Calculated properties

| Compound | Symmetry | Method | Result |
|---|---|---|---|
| TaNi2Ru | P4/mmm, tetragonal | DFT (PBEsol) | ρ 13.03 g/cc; energy relative to competing phases -3 meV/atom; electronic density of states at the Fermi level N(EF) 0.99 per eV per atom |
| La4Si3 | I-43d, cubic | r2SCAN+rVV10 | ρ 5.28 g/cc; energy relative to competing phases -13 meV/atom; cohesive energy per atom 5.25 eV/atom; electronic density of states at the Fermi level N(EF) 0.03 per eV per atom |
| Cd15Zn16AlPTe31 | P1, triclinic | HSEsol | ρ 5.75 g/cc; energy relative to competing phases 28 meV/atom |
| CaIr2 | P63/mmc, hexagonal | DFT (r2SCAN) | ρ 13.28 g/cc; cohesive energy per atom 5.99 eV/atom; electronic density of states at the Fermi level N(EF) 0.696 per eV per atom |